Within r2SCAN meta-GGA, lanthanum substituting for hafnium near the interface of amorphous HfO2 on amorphous InGaZn4O7 (a-HfO2 side, 0.8 Å from interface 1, site with 5 O nearest neighbors) (remark: one site in one model; shallow levels aren't counted) is found to have a thermodynamically stable charge state with E_F at the valence band maximum of amorphous InGaZn4O7 of 1 e and a stable charge state at the CBM of amorphous InGaZn4O7 of -1 e.